Simulation summary

| Compound | Theory | Remark | Result |
|---|---|---|---|
| AlAsSb (6.25% Sb)/germanium heterostructure, (110) orientation, at the in-plane lattice constant of GaAs | HSE06 + spin-orbit coupling | this method failed a lab check: barrier for electrons | CBO (second layer − the first layer) 0.026 eV |
| β-Al1.5In0.25Ga0.25O3/β-(Al0.625Ga0.375)2O3 heterostructure, (−201) orientation, at the in-plane lattice constant of β-(Al0.625Ga0.375)2O3 | a dielectric-dependent hybrid + spin-orbit coupling | - | CBO (second layer − the first layer) 0.102 eV; calculated band gap of the first layer 6.403 eV; calculated band gap of the second layer 6.704 eV |
| zinc oxide/MgZnO (31.25% Mg) heterostructure, (10−10) orientation, at the in-plane lattice constant of GaN | HSE06 + spin-orbit coupling | - | CBO (second layer − the first layer) 0.390 eV; calculated band gap of the first layer 2.475 eV; calculated band gap of the second layer 3.129 eV |
| In0.9375Ga0.0625As0.375P0.625/In0.5Al0.5As on InP(001) | HSE06 + spin-orbit coupling | - | CBO (second layer − the first layer) 0.399 eV; VBO (first layer − the second layer) 0.059 eV; calculated band gap of the first layer 0.971 eV; calculated band gap of the second layer 1.429 eV |
| barium stannate/KTa$_{0.25}$Sb$_{0.75}$O$_{3}$ heterostructure, (001) orientation, at the in-plane lattice constant of SrHf$_{0.5}$Sn$_{0.5}$O$_{3}$ | a dielectric-dependent hybrid + spin-orbit coupling | this method failed a lab check: barrier for electrons | CBO (second layer − the first layer) -0.662 eV |
| InGaAs (43.75% In)/gallium arsenide heterostructure, (001) orientation, at the in-plane lattice constant of GaAs | HSE06 + spin-orbit coupling | - | CBO (second layer − the first layer) 0.357 eV; VBO (first layer − the second layer) 0.163 eV; calculated band gap of the first layer 0.784 eV; calculated band gap of the second layer 1.304 eV |
| AlGaN (75% Al)/AlGaN (43.75% Al) heterostructure, (0001) orientation, at the in-plane lattice constant of GaN | HSE06 + spin-orbit coupling | - | CBO (second layer − the first layer) -0.408 eV; calculated band gap of the first layer 4.544 eV; calculated band gap of the second layer 4.003 eV |
| gallium phosphide/Al$_{0.125}$Ga$_{0.875}$As$_{0.25}$P$_{0.75}$ heterostructure, (001) orientation, at the in-plane lattice constant of GaP | HSE06 + spin-orbit coupling | - | CBO (second layer − the first layer) -0.070 eV; VBO (first layer − the second layer) -0.144 eV; calculated band gap of the first layer 2.218 eV; calculated band gap of the second layer 2.004 eV |
| GaAsSb (37.5% Sb)/In$_{0.3125}$Al$_{0.1875}$Ga$_{0.5}$As heterostructure, (001) orientation, at the in-plane lattice constant of InP | HSE06 + spin-orbit coupling | - | CBO (second layer − the first layer) -0.082 eV; VBO (first layer − the second layer) 0.406 eV; calculated band gap of the first layer 0.637 eV; calculated band gap of the second layer 0.961 eV |
| In$_{0.125}$Al$_{0.3125}$Ga$_{0.5625}$N/InGaN (18.75% In) heterostructure, (0001) orientation, at the in-plane lattice constant of ZnO | HSE06 + spin-orbit coupling | - | CBO (second layer − the first layer) -0.505 eV; calculated band gap of the first layer 3.187 eV; calculated band gap of the second layer 2.402 eV |
| Ba$_{0.5}$Ca$_{0.5}$Sn$_{0.5}$Ti$_{0.5}$O$_{3}$/potassium niobate heterostructure, (001) orientation, at the in-plane lattice constant of SrTiO$_{3}$ | a dielectric-dependent hybrid + spin-orbit coupling | this method failed a lab check: barrier for electrons | CBO (second layer − the first layer) -1.851 eV |
| InPSb (56.25% Sb)/In$_{0.1875}$Ga$_{0.8125}$As$_{0.375}$Sb$_{0.625}$ heterostructure, (001) orientation, at the in-plane lattice constant of GaSb | HSE06 + spin-orbit coupling | - | CBO (second layer − the first layer) -0.018 eV; VBO (first layer − the second layer) -0.085 eV; calculated band gap of the first layer 0.376 eV; calculated band gap of the second layer 0.272 eV |